Ta2WMn (110) (space group Fm-3m), 4.4 Å thick layer by HISS → calculated bandgap energy 0.00 eV
spinel ZnGa2O4 (space group Fd-3m), substitutional rhenium impurity at the zinc site, substitution level 1/4 by r²SCAN → unit-cell edge length a 8.412 angstrom, average bond length at the dopant site (4 nearest neighbors) 2.017 angstrom, change in cell volume per atom 3.047 %
Zr3NbCu2 (space group P4/mmm) by PET-MAD-S 1.6 (machine-learned potential) → volume 18.3 Å³ per atom
Zr6RuIn (space group R-3) by rMS-RPBEl → near-Fermi-level density of states (DOS, window half-width ≈ 0.4 eV) 0.970 states/eV per atom
ScPb2BiO6 (space group P21/c), neutral scandium antisite on the lead site, 40 atoms per supercell, pure elements as reference by PET-MAD-S 1.6+D3(BJ) (machine-learned potential) → E_f -5.49 eV
PbFe2HfO6 (space group Pmn21) by HSE06 (remark: not the ground state) → highest spin moment of any atom 4.171 μB
CrPd4 (001) (space group I4/m), 3.9 Å thick layer by MS1 (remark: not the ground state; doubtful: it includes the strain energy of another functional's geometry) → E_surf 1.76 J/m²
ZrSe2I2 (space group P-1) by r²SCAN+D3(BJ) → volume 32.4 Å³ per atom
PtNi3 (space group R-3m), (10-10) surface, 4.5 Å film by HISS → magnetic moment per atom 0.83 Bohr magnetons per atom
InGaNAs (space group Pmm2), neutral N vacancy, 32-atom cell by PBEsol → near-Fermi-level density of states (DOS, window half-width ≈ 0.4 eV) 0.176 states/eV per atom
MoIr5 (010) (space group C2/m), 3.8 Å thick layer by PBEsol → E_vac − E_F 5.41 eV
HoCoIn5 (space group P4/mmm) by r²SCAN → near-Fermi-level density of states (DOS, window half-width ≈ 0.4 eV) 0.751 states/eV per atom, degree of spin polarisation around E_F -51.12 %, highest spin moment of any atom 3.494 μB